When the transition state of the gas-phase protolysis Ta(CH3)2(OH)Cl2 + H2O → Ta(CH3)(OH)2Cl2 + CH4 (singlet path) is calculated with ωB97X-D3(BJ), the d(Ta–C) of the breaking bond is 2.40 Å, the Ta–C Mayer BO (bond being broken) is 0.63, the d(H–O) of the breaking bond is 1.21 Å, the H–O Mayer BO (bond being broken) is 0.48, the distance between the Ta and O atoms of the bond being made is 2.17 Å and the forming-bond Ta-O Mayer BO is 0.58. We ran ωB97X-D3(BJ) on the transition state of the gas-phase ligand exchange TaH3Cp2 + AlH3 → TaH4Cp + AlH2Cp (step 1 of the 2-step singlet mechanism) and found that its d(Ta–C) for the bond broken by the reaction is 2.41 Å, its MBO of the Ta–C bond that breaks in the reaction is 1.12, its d(Al–H) for the bond broken by the reaction is 1.73 Å, its MBO of the Al–H bond that breaks in the reaction is 0.36, its Ta–H distance (bond formed in the reaction) is 1.81 Å and its Ta-H Mayer bond order (bond formed by the reaction) is 0.58.